DFT results

h-BN-like GaN with 16.7% Y substitution on the cation sublattice, layers constrained to be planar, in-plane lattice fixed to that of wurtzite (0001) at -3% biaxial strain, one Ga40Y8N48 special quasirandom structure
functional: GGA-PBEsol
remark: not checked against measurements
relative energy (wurtzite film = 0): 518.2 meV per formula unit

interstitial metal atom, Ge, in a-SiN:H with hydrogen concentration of 20 at.%, lowest-energy site per supercell, averaged over supercells
functional: HSE06 on r2SCAN geometries
remark: not checked against measurements; the glass is a bond-switching model; the guest binds to a flaw of the glass in some cells; a charge between them is left out, as it didn't stay on the guest
(+4/+2) CTL above the VBM: 0.01 eV

CH3-functionalized a-SiO2 with 4.1 Si-CH3 sites per nm², Hf atom (in a molecule with no bond to the surface; bonded to 4 N) of intact adsorbed Hf(NEtMe)4, at a coverage of 0.69/nm²
functional: r2SCAN ΔSCF on r2SCAN+rVV10 geometries
remark: its lab check passed, but had no case like this; one small patch, and a learned potential made the glass; its calibration, in a metal, may not carry over; less sure for a transition metal in a compound
Hf 4f7/2 core-level binding energy (CLBE, from the surface's pre-adsorption vacuum level, aligned to one measured peak): 19.50 eV

gaseous In(dmp)⁺, doublet, cation of: (3-dimethylaminopropyl)indium
functional: ωB97X-D3(BJ)
Hirshfeld charge on In: 0.56 e
Hirshfeld charge on the 3-dimethylaminopropyl ligand: 0.43 e
net Hirshfeld spin population at the In site: 0.50
Hirshfeld spin population on the 3-dimethylaminopropyl ligand: 0.50